Task: estimate the rMS-RPBEl result for SrTiNiAs2 (strontium titanium nickel arsenide) [I-4m2].
Answer: density of states within about 0.2 eV of the Fermi level 0.191 states/eV per atom

Task: estimate the r2SCAN result for Ba2Cu2PSbF2 [P4mm] (same cell size and shape as Ba2Cu2AsSbF2).
Answer: density of states within about 0.2 eV of the Fermi level 0.339 states/eV per atom